Simulation summary

compound & system & functional & remark & core-level Co 2p3/2 binding-energy shift (relative to Co bonded to 5 C and Co in gaseous CCTBA) [eV] \\
\hline
bare AlN(10-10) & Co atom (in C12H10Co2O6; bonded to 5 C, and to Al of the surface) of reacted dicobalt hexacarbonyl tert-butylacetylene (rearranged), coverage 0.59 per nm² & PBEsol ΔSCF on r²SCAN+rVV10 geometries & not checked against measurements; other products may be lower; less sure, as electrons probably drifted into a level that the hole pulls down; less sure for a transition metal in a compound & -1.12 \\